Calculated properties

r²SCAN-D4//ωB97X-D3(BJ) run on C2F2⁺ + F + 2e⁻ channel in electron ionization of gaseous C2F3, parent molecule: trifluorovinyl radical (remark: not checked against measurements) finished: thermochemical threshold energy at 0 K = 14.22 eV
LAK on r²SCAN geometries run on non-crystalline InGaZnO4 formed by cooling at 270 kelvin per picosecond, O atom (bonded to 1 In and 2 Ga; 2.63 Å from the defect) at an O vacancy holding one H (charge +1; as H on metal; the missing O was bonded to 2 In and 1 Zn; nearest metals Zn at 1.9 Å, In at 2.1 Å, In at 2.3 Å, Ga at 3.2 Å and Ga at 3.3 Å) (remark: such values missed their lab check; a learned potential made the glass) finished: quadrupole coupling C_Q of ¹⁷O = 4.83 MHz
ωB97M-V//ωB97X-D3(BJ) run on removal of one neutral bromine atom from ScCl2Br⁺ in vacuum to leave ScCl2⁺ (remark: not checked against measurements) finished: dissociation energy at 0 K = 1.06 eV
ωB97M-V//PBE0-D3(BJ) run on the gas-phase reaction Al(N(CH3)2)2Cp → AlH(N(CH3)2)Cp + CH3NCH2 (remark: not checked against measurements) finished: reaction enthalpy at 298 K = 148.8 kJ/mol
ωB97X-D3(BJ) run on gas-phase reaction Si(OCH3)3(CH2CH2CH3) + B(OH)(OSiH3)2 → Si(OCH3)2(CH2CH2CH3)(OB(OSiH3)2) + CH3OH, second reactant: a molecular model of boron's hydroxyl; surface modeled: silica finished: reaction entropy at 298 K and 1 bar = -17.6 J/(mol K), zero-point contribution to the reaction enthalpy = -2.4 kJ/mol
transition-state theory on r²SCAN+rVV10 run on amorphous HfO2 with 6.7 OH per nm², reaction O-H* + Hf(NMe2)4 → O-Hf(NMe2)3* + HNMe2 (Hf(NMe2)4 = tetrakis(dimethylamido)hafnium) at a full inhibitor layer of hexanethiol (bound by HexSH + OH* → C6H13S* + H2O; 4.2 per nm²), less one molecule per cell,, 1.19 nm² cell, gas at 10 Pa (remark: not checked against measurements; an unconfirmed saddle; one patch of a glass that a learned potential made; the separated products may be too high; with estimated vibrations) finished: log10 of the net rate per site in s⁻¹, ignoring competing reactions (150 °C) = -13.3, log10 of the net rate per site in s⁻¹, ignoring competing reactions (250 °C) = -12.2, log10 of the net rate per site in s⁻¹, ignoring competing reactions (350 °C) = -11.4
r²SCAN+rVV10//rev-vdW-DF2 run on CpH adsorbed on Ni/Si-terminated NiSi(010) (axes b < a < c) (remark: the same calculation in rev-vdW-DF2 missed its lab check on binding energies) finished: harmonic free energy of adsorption at 10 Pa (200 °C) = -1.27 eV, harmonic free energy of adsorption at 10 Pa (300 °C) = -0.98 eV, harmonic free energy of adsorption at 10 Pa (400 °C) = -0.69 eV
r²SCAN+rVV10 run on otherwise uncovered Si(001)-2×1 surface, one P atom buried just below the reacting site, reaction SiH3* → SiH2* + H* (decomposition of an adsorbed fragment; the group's H moves to a surface Si atom that is three or more bonds from its site, and its Si atom bonds to a surface Si atom that is two bonds from its site) at the two atoms of one dimer (Si-SiH3 and Si-H), 2.36 nm² supercell (remark: not checked against measurements; a bare dimer is flat rather than buckled in some state) finished: reaction energy = -0.96 eV, reaction energy (to the product, at the best site found) = -1.14 eV
r²SCAN+rVV10 run on wurtzite Al0.67Sc0.33N doped with 16.7% Y on the cation sites, no applied stress, one SQS realization with cell contents Al24Sc16Y8N48 (remark: this method missed its lab check) finished: optical permittivity perpendicular to c = 5.41, optical permittivity along c = 5.60
HISS run on alpha-quartz SiO2 in P3221, Ga on Si's site next to interstitial H, net spin 0 μB at charge 0 and 1 μB at charge -1 (remark: it has rearranged away from the named sites; one charge is never the lowest (negative U); one vibration describes it poorly; from an extrapolated curve; such barriers missed their lab check, and real ones can be far lower) finished: classical capture barrier from the configuration-coordinate curves (electron capture at charge 0) = 1.18 eV, Marcus capture barrier (electron capture at charge 0) = 0.45 eV, Marcus capture barrier (hole capture at charge -1) = 1.96 eV
LAK on r²SCAN geometries run on SiGe (space group F-43m) doped with B to 1.5×10²¹ cm⁻³ (6.25% substitution of Si), long-range-ordered alloy, regularly spaced neutral dopants, constrained to the pristine r2SCAN cell, no SO coupling (remark: not checked against measurements) finished: Fermi level below the valence band edge = 0.441 eV, Fermi level below the conduction band edge = 1.532 eV
scalar-relativistic CCSD(T) run on free pair of neutral neon and arsenic atoms, lowest electronic state found, head-on collision, vs. center-of-mass energy (remark: not checked against measurements) finished: distance of closest approach (at 1 eV) = 2.217 Å, distance of closest approach (at 3 eV) = 1.833 Å, distance of closest approach (at 10 eV) = 1.385 Å, distance of closest approach (at 30 eV) = 1.115 Å, distance of closest approach (at 100 eV) = 0.868 Å, distance of closest approach (at 300 eV) = 0.654 Å